Computed values

## InZnGeAs3 [Cm, no. 8]
HSE06 + SOC results
undoped carriers of each sign (300 K): 6.4e+15 per cm³
undoped carriers of each sign (600 K): 3.8e+17 per cm³
undoped carriers of each sign (900 K): 2.8e+18 per cm³

## Sb8Se3S9 [P-1, no. 2]
r2SCAN + SOC results
remark: The undoped crystal's own electrons and holes change the coefficient by 10 μV/K or more up to 10¹⁸ per cm³ at 900 K, and the second set's often at heavier doping and lower temperature too. Those values hang on the gap, and on giving electrons and holes the same relaxation time. r2SCAN usually makes a gap too narrow. In the DFT code and without spin-orbit coupling, HSE06 gives these bands a gap of 1.68 eV
undoped carriers of each sign (600 K): 6.7e+14 per cm³
undoped carriers of each sign (900 K): 8.5e+16 per cm³

## SnHgAg2Te3S [Cm, no. 8]
r2SCAN + SOC results
remark: The undoped crystal's own electrons and holes change the coefficient by 10 μV/K or more up to 10¹⁸ per cm³ at 300 K, up to 10¹⁹ at 600 K and up to 10²⁰ at 900 K, and the second set's often at heavier doping and lower temperature too. Those values, of which some even have their sign reversed, hang on the gap, and on giving electrons and holes the same relaxation time. r2SCAN usually makes a gap too narrow. HSE06 gives these bands a gap of 0.43 eV
undoped carriers of each sign (300 K): 2e+17 per cm³
undoped carriers of each sign (600 K): 3.4e+18 per cm³
undoped carriers of each sign (900 K): 1.4e+19 per cm³

## barium zinc bismuth arsenide Ba2ZnBiAs [P2_1/m, no. 11]
r2SCAN + SOC results
remark: The undoped crystal's own electrons and holes change the coefficient by 10 μV/K or more up to 10¹⁸ per cm³ at 600 K and up to 10¹⁹ at 900 K, and the second set's often at heavier doping and lower temperature too. Those values hang on the gap, and on giving electrons and holes the same relaxation time. r2SCAN usually makes a gap too narrow. HSE06 gives these bands a gap of 0.57 eV
undoped carriers of each sign (300 K): 7.3e+15 per cm³
undoped carriers of each sign (600 K): 1.1e+18 per cm³
undoped carriers of each sign (900 K): 8.1e+18 per cm³

## CdI2-type stannic selenide
HSE06 + SOC results
undoped carriers of each sign (600 K): 1.8e+15 per cm³
undoped carriers of each sign (900 K): 1.7e+17 per cm³

## arsenolamprite (arsenic)
r2SCAN + SOC results
remark: The undoped crystal's own electrons and holes change the coefficient by 10 μV/K or more up to 10¹⁹ per cm³ at 300 K, up to 10¹⁹ at 600 K and up to 10²⁰ at 900 K, and the second set's often at heavier doping and lower temperature too. Those values, of which some even have their sign reversed, hang on the gap, and on giving electrons and holes the same relaxation time. r2SCAN usually makes a gap too narrow. HSE06 gives these bands a gap of 0.28 eV
undoped carriers of each sign (300 K): 1.7e+18 per cm³
undoped carriers of each sign (600 K): 8.2e+18 per cm³
undoped carriers of each sign (900 K): 2.1e+19 per cm³

## silver indium fluoride Ag5InF8 [C2/m, no. 12]
r2SCAN + SOC results
remark: The undoped crystal's own electrons and holes change the coefficient by 10 μV/K or more up to 10¹⁸ per cm³ at 600 K and up to 10²⁰ at 900 K, and the second set's often at heavier doping and lower temperature too. Those values, of which some even have their sign reversed, hang on the gap, and on giving electrons and holes the same relaxation time. r2SCAN usually makes a gap too narrow. HSE06 gives these bands a gap of 2.23 eV; The holes are so heavy that they may hop rather than move in bands, which the calculation assumes
undoped carriers of each sign (600 K): 9.7e+16 per cm³
undoped carriers of each sign (900 K): 2.5e+18 per cm³

## Bi2Sn3Te2S4 [R-3m]
HSE06 + SOC results
undoped carriers of each sign (300 K): 4.9e+17 per cm³
undoped carriers of each sign (600 K): 5.5e+18 per cm³
undoped carriers of each sign (900 K): 1.8e+19 per cm³

## bismuth scandium oxide Bi3ScO7 [C222_1, no. 20]
HSE06 + SOC results
undoped carriers of each sign (300 K): 3e+18 per cm³
undoped carriers of each sign (600 K): 3.6e+19 per cm³
undoped carriers of each sign (900 K): 1.3e+20 per cm³

## strontium lanthanum phosphide Sr3LaP3 [P2_13, no. 198]
HSE06 + SOC results
undoped carriers of each sign (900 K): 2.6e+15 per cm³

## Sc2GeTe4 [C2/m, no. 12]
r2SCAN + SOC results
remark: The undoped crystal's own electrons and holes change the coefficient by 10 μV/K or more up to 10¹⁹ per cm³ at 600 K and up to 10²⁰ at 900 K, and the second set's often at heavier doping and lower temperature too. Those values, of which some even have their sign reversed, hang on the gap, and on giving electrons and holes the same relaxation time. r2SCAN usually makes a gap too narrow. HSE06 gives these bands a gap of 0.66 eV
undoped carriers of each sign (300 K): 1.9e+16 per cm³
undoped carriers of each sign (600 K): 2.2e+18 per cm³
undoped carriers of each sign (900 K): 1.5e+19 per cm³

## CaSb4Te7 [P-3m1, no. 164]
HSE06 + SOC results
undoped carriers of each sign (300 K): 5.7e+16 per cm³
undoped carriers of each sign (600 K): 1.3e+18 per cm³
undoped carriers of each sign (900 K): 5.9e+18 per cm³